## Cu substituting for Si at the Σ5 (001) twist grain boundary in diamond-cubic Si, charge 0, one solute atom per 1.48 nm²
HSE results
remark: not checked against measurements
lowest segregation energy, referenced to a substitutional site in bulk Si (negative values favour segregation): -1.21 eV